Y2Au2Zn (space group #127) was studied in DFT-r2SCAN, where its EFG tensor eigenvalue Vzz for Y equals 4.88 ×10²¹ V/m², its electric field gradient asymmetry η at the yttrium nucleus equals 0.47, its EFG tensor eigenvalue Vzz for Zn equals 4.27 ×10²¹ V/m², its electric field gradient asymmetry η at the zinc nucleus equals 0.00, its magnitude of CQ(Zn) equals 12.6 MHz and its highest ν_NQR(Zn) equals 3.78 MHz.
The Mössbauer signal from 119Sn nuclei in KBiSn2F8 (space group #10) was studied in r²SCAN+rVV10, where its Sn IS vs. CaSnO3 or SnO2 equals 3.82 mm/s, its electric quadrupole splitting at the tin nucleus equals 1.60 mm/s, its EFG tensor eigenvalue Vzz for Sn equals -19.3 ×10²¹ V/m² and its electric field gradient asymmetry η at the tin nucleus equals 0.01.